rev-vdW-DF2 predicts that Rh(EtCp)(chd) adsorbed on Rh(111) precovered with 5.7 NH per nm² (1.57 nm² cell, chd: 1,3-cyclohexadiene) (remark: this method missed its lab check on clean surfaces) has an adsorbate binding energy (negative = attractive) of -0.99 eV. LDA on r²SCAN+rVV10 geometries gives a free-standing (111) slab of polar orthorhombic (Pca21) Hf₀.₅Zr₀.₅O₂ with 10 cation layers (1 × (F⁻ adsorbate on the positive side, substitutional F at an O site on the negative side) per 45 Å² cell, Hf and Zr occupying alternate planes, polar along c) (remark: not checked against measurements) a surface energy σ (mean of both faces, relative to the crystal and free HF and H2O at 0 K) of 1.00 J/m2, a relative energy ΔE with the bulk m-phase (P21/c) and isolated HF and H₂O at 0 K as reference states of 184.9 meV per cation, an energy of the uncleaved crystal above the bulk monoclinic phase (space group P21/c) of 43.3 meV per cation, a ΔE_rxn per surface charge pair for bare slab + HF → modified slab + H₂O of -4.218 eV and a ΔE_vac (P+ surface minus P− surface) of 0.70 eV. PBEsol ΔSCF on r²SCAN+rVV10 geometries gives a surface Ta atom (bonded to 10 Ta, and to Cl of the adsorbate; level with the adsorbate-free surface's top heavy atom; one of 4 alike) beside intact adsorbed MoCl5 on clean Ta(110) (surface coverage 0.81 nm⁻²) (remark: its lab check passed, but had no case like this; at best metastable, as a reacted form is lower) a Ta 4f7/2 binding energy (referenced to the Fermi level, calibrated to one measured line) of 22.00 eV and a Ta 4f7/2 relative binding energy (substrate line set to zero) of 0.44 eV. r²SCAN with HSE06 band edges gives a phosphorus interstitial defect in beta-molybdenum disilicide (remark: an unsure finite-size correction; a lower state may be missing; this method missed its lab check on levels) a no-phonon line energy for electron trapping by the defect in charge state +3 of 0.31 eV, a lattice relaxation energy for electron capture by the +3 charge state of 0.12 eV and a classical electron capture barrier ΔE_b (initial charge +3) of 0.08 eV.